Computed values

When Rh_Si-V_Si pair in rhodium silicide RhSi (space group Pnma, orthorhombic) is calculated with r2SCAN + transition-state theory with r2SCAN vibrations (remark: this method missed its lab check on diffusion in compounds; a lower path may exist), the log10 of the defect diffusion coefficient along the b axis in cm²/s at 300 °C is -10.4. When the Al adatom on CuAl(201̄) (C2/m, Al/Cu termination) (top atoms rearranged to the lowest-energy geometry found in the as-cut cell, unit cell with β = 125°) is calculated with RPBE + transition-state theory with r2SCAN vibrations (remark: the same calculation in r2SCAN missed its lab check on pure metals' adatoms; this form of the face wouldn't be stable in equilibrium), the log10 D_defect (cm²/s) at 300 °C, ⊥ [01̄0] is -10.0, the log10 [δ_sD_s (cm³/s)] across [01̄0], 100 °C, stoichiometric compound is -24.7, the log10 [δ_sD_s (cm³/s)] across [01̄0], 300 °C, stoichiometric compound is -19.1 and the log10 [δ_sD_s (cm³/s)] across [01̄0], 400 °C, stoichiometric compound is -17.5. When the Si adatom on Ni/Si-terminated fluorite NiSi2(110) (ideal cut) is calculated with RPBE + transition-state theory with r2SCAN vibrations (remark: the same calculation in r2SCAN missed its lab check on pure metals' adatoms; this ideal face wouldn't be stable in equilibrium), the log10 D_defect (cm²/s) at 300 °C, ⊥ [1̄10] is -8.8.